Simulation summary

Compound & Symmetry & Functional & Bulk modulus [GPa] \\
\hline
SnHgAg$_{2}$SeS$_{3}$ & Cm & r²SCAN & 53 \\